{"formula": "dissociation of adsorbed CHNH₂ into CHNH* and H* on Al-terminated Al₃Ti(110)", "xc": "harmonic transition-state theory on optB88-vdW//rev-vdW-DF2", "remark": "the same calculation in rev-vdW-DF2 missed its lab check on barriers", "log₁₀ of the forward rate constant kf (s⁻¹) at 200 °C": 4.4, "log₁₀ of the forward rate constant kf (s⁻¹) at 300 °C": 5.8, "log₁₀ of the forward rate constant kf (s⁻¹) at 400 °C": 6.9, "base-10 logarithm of the per-site reverse rate constant in s⁻¹ at 300 °C and unit coverages": 2.2}
{"formula": "Zr-for-W substitution in a freestanding 2H-phase WTe₂ monolayer", "xc": "r²SCAN+rVV10", "thermodynamically stable charge state with the Fermi level at mid-gap [e]": -1}
{"formula": "In-Ga-Zn oxide (amorphous, 4:2:3 metal atomic ratio)", "case": "O atom (neighbours Ga at 1.93 Å (which has 5 O), Zn at 2.01 Å (4 O), In at 2.17 Å (6 O), In at 2.28 Å (5 O); 2.52 Å from the defect) at an O vacancy holding two H (charge 0; as two H on metals; the missing O was bonded to 3 In and 1 Zn; nearest metals Zn at 2.1 Å, In at 2.2 Å, In at 2.3 Å, In at 2.5 Å and Zn at 3.1 Å)", "xc": "LAK on r²SCAN geometries", "remark": "such values missed their lab check; a learned potential made the glass; the sign means little, as η is near 1", "¹⁷O quadrupolar coupling constant C_Q [MHz]": -2.02, "asymmetry parameter η of the electric field gradient tensor": 1}
{"formula": "Cl on Se's site in free-standing monolayer MoSSe (Janus 2H)", "xc": "HSE06", "remark": "such values missed their lab check", "(+/0) thermodynamic transition level above the valence band edge [eV]": 1.25, "donor ionization energy (+/0) [eV]": 0.85, "CTL (+1/0) w.r.t. vacuum [eV]": -4.81, "acceptor ionization energy (0/-) [eV]": 2.11, "(0/-) thermodynamic transition level below the conduction band edge [eV]": -0.01, "CTL (0/-1) w.r.t. vacuum [eV]": -3.96}
{"formula": "alpha-Al2O3", "sg": "R-3c", "case": "Mg on Al's site, charge +1, spin 1, about C1 symmetry, nucleus: Al with 6 O at 1.83 to 1.99 Å, 6.31 Å from the atom with the most spin", "xc": "r²SCAN on HSE06 geometries", "²⁷Al quadrupolar coupling constant [MHz]": -2.59, "spin density integrated over the atom's Voronoi cell [electrons]": -0.007}
{"formula": "dinickel silicide", "sg": "Pnma", "case": "tungsten-for-silicon substitution", "xc": "r2SCAN", "point-defect relaxation volume from a 192-site supercell calculation [Å3]": 6.2, "shortest defect–Ni distance [angstrom]": 2.40, "distance of the W defect atom from the centre of its site [angstrom]": 0.17, "Bader net charge of the tungsten atom forming the defect [e]": 0.82}
{"formula": "bare monoclinic HfO₂(001) substrate", "case": "ordered monolayer of the phosphonic acid C10H6F17O3P (R-PO(OH)2 → RPO3H* + H*, R = 1H,1H,2H,2H-perfluorodecyl, H* on a surface anion), 1.9 molecules/nm², 1 per cell", "xc": "rev-vdW-DF2", "remark": "not checked against measurements; protons moved, so the layer isn't quite the equation's product; includes a rearrangement of the surface; the reference surface relaxed to a lower form", "reaction energy per molecule relative to the uncoated surface and gas-phase molecules (negative = favorable) [eV]": -4.81, "reaction energy per unit area relative to the uncoated surface and gas-phase molecules (negative = favorable) [eV/nm²]": -9.1}
{"formula": "the reaction SiFI* → SiI* + F* on Si-terminated hexagonal MoSi2(10-11)", "xc": "r²SCAN+rVV10//rev-vdW-DF2", "remark": "the same calculation in rev-vdW-DF2 missed its lab check; the surface itself rearranges", "activation energy from the adsorbed reactant [eV]": 0.54}
{"formula": "low-density a-InGaZnO₄ model with ρ = 4.75 g·cm⁻³", "case": "O atom (bonded to 2 In and 1 Ga at 1.81 to 2.22 Å), defect-free, melt-quenched sample 8", "xc": "HSE06 on r²SCAN geometries", "remark": "such values missed their lab check; a learned potential made the glass; the sign means little, as η is near 1", "¹⁷O quadrupolar coupling constant C_Q [MHz]": -5.56}
{"formula": "elementary step BHF₂* + * → BF₂* + H* on Ru(0001)", "xc": "rev-vdW-DF2", "remark": "this method missed its lab check", "activation energy from the adsorbed reactant [eV]": 0.01, "transition-state energy relative to the gas-phase reactant [eV]": -0.97}
{"formula": "(010)-oriented NiSi (Pnma axes, b shortest) with 7.1 chlorine atoms per square nanometer adsorbed on its previously bare surface", "case": "periodic surface cell, 1.13 nm² in area", "xc": "r²SCAN+rVV10", "remark": "a rebuilt layer, which a real surface needn't reach; the starting surface has a lower form", "Q_Bader (mean, before modification) of surface Ni that ends up bonded to 1 added Cl [e]": -0.41, "⟨q_Bader⟩ after modification, surface Ni coordinated by 1 added Cl [e]": -0.24, "⟨d(Ni–Si)⟩ of the intact back bonds before modification for surface Ni bonded to 1 of the added Cl atoms [angstrom]": 2.278, "mean bond distance from surface Ni carrying 1 added Cl to its back-bonded Si neighbors, intact bonds, after modification [angstrom]": 2.267}
{"formula": "baddeleyite (zirconium dioxide)", "case": "lanthanum-for-zirconium substitution, charge -1, atom: O with 2 Zr at 1.98 to 2.10 Å and 1 La at 2.27 Å, 2.3 Å from the defect", "xc": "r2SCAN", "O Bader charge q (ground state) [e]": -1.29, "Bader charge difference Δq of O (defective minus pristine crystal) [e]": 0.01}